First-principles data

We ran GGA-PBEsol on In2Ga3AlN6 (Cm) and found that its V/N is 12.5 Å^3/atom.